DFT results

Crystal, Case, Theory, Remark, Result
HCOO adsorbed on Mo(321) already carrying 3.6 N(CH3)2 adsorbates per square nanometre, simulation cell of 1.11 nm² in the surface plane, r²SCAN+rVV10//rev-vdW-DF2, the same calculation in rev-vdW-DF2 missed its lab check on clean surfaces, "formation energy (against H2O(g), CH4(g) and H2(g)) -0.15 eV; change in adsorption energy from the clean surface (positive if weaker) 0.24 eV"
O at an interstitial site in amorphous Ga-Zn oxide (Ga:Zn = 1:1 at. ratio), "at a site where it rests at charge 0 as a peroxide ion, with O bonded to Zn at 1.96 Å, Zn at 2.07 Å, and O bonded to Zn at 2.03 Å, Zn at 2.16 Å, Zn at 2.19 Å, Zn at 2.42 Å, Fermi level at the conduction band minimum, against ½O2", HSE06 (relaxed in HSE06), "a learned potential made the glass; not checked against measurements, and a related check on crystals missed; one site in one model; may include the glass's own relaxation", formation energy (charge 0) 0.87 eV; formation energy (charge -2) -2.33 eV
SiH3 adsorbed on the Si-terminated Mo3Si(110) surface pre-covered by 6.7 I nm⁻², simulation cell of 1.35 nm² in the surface plane, rev-vdW-DF2, this method missed its lab check on clean surfaces, formation energy (against SiH4(g) and H2(g)) 0.18 eV; change in adsorption energy from the clean surface (positive if weaker) 1.35 eV
C2H5 adsorbed on Ir(111) already carrying 2.9 CH2CHCH2 adsorbates per square nanometre, simulation cell of 1.03 nm² in the surface plane, rev-vdW-DF2, this method missed its lab check on clean surfaces, formation energy (against CH4(g) and H2(g)) 0.94 eV; change in adsorption energy from the clean surface (positive if weaker) 0.16 eV
V on Si's site near the interface of SiO2 on the polar faces of 4H-SiC, "1.3 Å into the 4H-SiC from interface 2, the C face, (000-1), of 4H-SiC against SiO2, at a site bonded to 4 C, Fermi level at the VBM of 4H-SiC, against bcc V and Si", r2SCAN, one site in one model; not checked against measurements, formation energy (charge +1) 1.22 eV; formation energy (charge 0) 2.07 eV; formation energy (charge -1) 4.04 eV
CC(O)O on Rh(100), -, optB88-vdW//rev-vdW-DF2, the same calculation in rev-vdW-DF2 missed its lab check, "formation energy (against CH4(g), H2O(g) and H2(g)) 3.06 eV"
cyclo[C(CH2CH3)(Si)CHCHCHCH] adsorbed on Co/Si-terminated CoSi2(110), -, rev-vdW-DF2, this method missed its lab check, "formation energy (against CH4(g), SiH4(g) and H2(g)) 5.83 eV"
COOH adsorbed on Ru(0001) precovered with 0.6 cymene per nm², "1.59 nm² cell, cymene: p-cymene", optB88-vdW//rev-vdW-DF2, the same calculation in rev-vdW-DF2 missed its lab check on clean surfaces, "formation energy (against H2O(g), CH4(g) and H2(g)) 0.81 eV"
AlHCp adsorbed on Al-terminated NiAl(100), -, RPBE//rev-vdW-DF2, "the same calculation in rev-vdW-DF2 missed its lab check; an adsorbate's ring lies on the surface, and has nearly left its metal", "formation energy (against Al(s), CH4(g) and H2(g)) 5.43 eV"
SiH3 on the Ni-terminated (100) surface of δ-Ni2Si (axes b < a < c) bearing 13.4 Si atoms per nm², simulation cell of 1.05 nm² in the surface plane, RPBE//rev-vdW-DF2, the same calculation in rev-vdW-DF2 missed its lab check on clean surfaces; the surface itself rearranges, formation energy (against SiH4(g) and H2(g)) -0.57 eV; change in adsorption energy from the clean surface (positive if weaker) 0.73 eV
adsorbed HCO on θ-CuAl2(101) with mixed Al/Cu termination, -, r²SCAN+rVV10//rev-vdW-DF2, the same calculation in rev-vdW-DF2 missed its lab check; the surface itself rearranges, "formation energy (against CH4(g), H2O(g) and H2(g)) 1.55 eV"
SiIOC(CH3)(CHC(CH3)(O)) adsorbed on Ni/Si-terminated NiSi(010) (axes b < a < c), -, rev-vdW-DF2, this method missed its lab check, "formation energy (against CH4(g), H2O(g), SiH4(g), HI(g) and H2(g)) 0.91 eV"